1. chalcopyrite AgInSe2 [I-42d], F on Se's site: r2SCAN+rVV10 with HSE06 band edges (remark: further charges may be stable) (+1/0) thermodynamic transition level above the valence band edge 0.92 eV, (+1/0) thermodynamic transition level below the conduction band edge 0.01 eV
2. WO8P2 [C2/m, monoclinic], niobium substituting for tungsten: r2SCAN+rVV10 with HSE06 band edges (remark: further charges may be stable) (0/−1) thermodynamic transition level above the valence band edge 1.61 eV, (0/−1) thermodynamic transition level below the conduction band edge 1.98 eV